Simulation summary

a single Nb adatom at an A step (with a square microfacet) of Ag(111) by r²SCAN+rVV10 (remark: the adatom is metastable, as it's lower once it enters or rearranges the surface) => nearest-neighbour distance to Ag at the foot of the step 2.82 Å, Bader atomic charge at the step foot 0.70 e, unsigned Hirshfeld atomic spin moment at the foot of the step 3.05 μ_B